formula & case & theory & remark & result \\
\hline
reaction Ni(CH2CHCH2)(Cp)* → Ni(cyclo[CCHCHCHCH])(CH2CHCH2)* + H* on Al-terminated NiAl(100) & - & harmonic transition-state theory on RPBE//rev-vdW-DF2 & an adsorbate's ring lies on the surface, and has nearly left its metal & log10(k$_{rev}$/s⁻¹) at 300 °C, per site at unit coverages -1.9 \\
CO$_2$* → CO* + O* step on an Ir(211) surface pre-dosed with 9.1 CO per nm² & simulation cell of 1.09 nm² in the surface plane & harmonic transition-state theory on RPBE//rev-vdW-DF2 & - & log10(k$_{rev}$/s⁻¹) at 300 °C, per site at unit coverages 7.0; base-10 logarithm of the reaction probability per incident gas molecule at 300 °C, if not blocked by the layer -22.7 \\
HCOOH(ads) → HCOO(ads) + H(ads) on Ru(0001) at a CO precoverage of 5.9 nm⁻² & simulation cell of 1.02 nm² in the surface plane & harmonic transition-state theory on RPBE//rev-vdW-DF2 & - & log10(k$_{rev}$/s⁻¹) at 300 °C, per site at unit coverages 4.0 \\
breakdown of RhCl(PF3)2 already adsorbed on rhodium (211) into RhCl(PF3)* and PF3* & - & harmonic transition-state theory on rev-vdW-DF2 & this method missed its lab check on barriers; it probably has a faster way to split; no saddle, as the path falls straight to the products & log10(k$_{rev}$/s⁻¹) at 300 °C, per site at unit coverages 6.3; common logarithm of the reaction probability per molecule striking the surface from the gas at 300 °C 0.0 \\
SiH$_2$Cl$_2$* → SiH$_2$Cl* + Cl* on Si-terminated C54-TiSi$_2$(111) with preadsorbed C$_6$H$_6$ at 1.7 nm⁻² & simulation cell of 1.82 nm² in the surface plane & harmonic transition-state theory on rev-vdW-DF2 & this method missed its lab check on clean surfaces' barriers; the saddle has no imaginary mode on a rigid slab & log10(k$_{rev}$/s⁻¹) at 300 °C, per site at unit coverages 7.3; base-10 logarithm of the reaction probability per incident gas molecule at 300 °C, if not blocked by the layer -0.2 \\
Cl elimination from adsorbed SiHCl$_3$ to adsorbed SiHCl$_2$ on Si-terminated CoSi$_2$(111) already carrying 9.0 Cl/nm² & simulation cell of 1.12 nm² in the surface plane & harmonic transition-state theory on RPBE//rev-vdW-DF2 & the surface itself rearranges; the layer rearranges into a higher form than its reference, and a lower one may exist; the barrier may be too high, as the path starts above the reactants' lowest state; the saddle has no imaginary mode on a rigid slab; may include a further rebuilding of the surface; the saddle is mainly another motion than the bond's breaking & log10(k$_{rev}$/s⁻¹) at 300 °C, per site at unit coverages 1.6 \\
reaction MoCp2Cl2* + H* → MoCp2Cl* + HCl* on Mo(110) & - & harmonic transition-state theory on optB88-vdW//rev-vdW-DF2 & the same calculation in rev-vdW-DF2 missed its lab check on barriers; an adsorbate's ring lies on the surface, and has nearly left its metal; the barrier may be far too high, as the path may not begin at the reactant's lowest pose; the path's real top is probably higher; probably too high; only an estimate, as no saddle converged & log10(k$_{rev}$/s⁻¹) at 300 °C, per site at unit coverages -20.2 \\
the reaction cyclo[C(CH3)(NCH3)N(CH3)SiH2]* → SiH2C(CH3)(NCH3)2* on Ni/Si-terminated NiSi(010) (axes b < a < c) & - & harmonic transition-state theory on optB88-vdW//rev-vdW-DF2 & the same calculation in rev-vdW-DF2 missed its lab check on barriers; the barrier may be far too high, as the path may not begin at the reactant's lowest pose; only an estimate, as no saddle converged & decadic logarithm of the backward rate coefficient in s⁻¹ at 300 °C 4.3 \\
reaction CO2* → CO* + O* on Si-terminated tetragonal MoSi2(112) precovered with 9.7 CO per nm² & simulation cell of 1.24 nm² in the surface plane & harmonic transition-state theory on optB88-vdW//rev-vdW-DF2 & the same calculation in rev-vdW-DF2 missed its lab check on clean surfaces' barriers; the surface itself rearranges; the layer rearranges into a lower form than its reference; an adsorbed state may be short-lived; the layer has a lower arrangement that the search missed; the layer rearranges into a higher form than its reference, and a lower one may exist; may include a further rebuilding of the surface; the products may have a lower form, or attract; may be too fast, as any rise to the separated fragments isn't counted & log10(k$_{rev}$/s⁻¹) at 300 °C, per site at unit coverages 13.1 \\
the reaction SiHCl3* → SiHCl2* + Cl* on Co/Si-terminated CoSi(100) precovered with 20.5 Co per nm² & 1.17 nm² cell & harmonic transition-state theory on rev-vdW-DF2 & this method missed its lab check on clean surfaces' barriers; an adsorbed state may be short-lived; further bonds break past the saddle & log10(k$_{rev}$/s⁻¹) at 300 °C, per site at unit coverages -10.3 \\
the reaction AlCpCl* → AlCl* + (Cp)* on Al/Ru-terminated RuAl(110) & - & harmonic transition-state theory on optB88-vdW//rev-vdW-DF2 & the same calculation in rev-vdW-DF2 missed its lab check on barriers & log10(k$_{rev}$/s⁻¹) at 300 °C, per site at unit coverages 9.2 \\
elementary step Si$_3$H$_8$(ads) + Cl(ads) → SiH$_3$SiH$_2$SiH$_2$(ads) + HCl(ads) on Si-terminated Mo$_3$Si(110) at a precoverage of 8.9 Cl nm⁻² & simulation cell of 1.35 nm² in the surface plane & harmonic transition-state theory on rev-vdW-DF2 & this method missed its lab check on clean surfaces' barriers; the surface itself rearranges; the layer rearranges into a higher form than its reference, and a lower one may exist; an adsorbed state may be short-lived; the barrier may be too high, as the path starts above the reactants' lowest state & log10(k$_{rev}$/s⁻¹) at 300 °C, per site at unit coverages -17.2 \\